RbAlMo2O8 (P-3m1) by r2SCAN+rVV10 => volume 16.2 Å³/atom
CaPbO3 (P-1) by DFT (r2SCAN) => volume 13.9 Å³/atom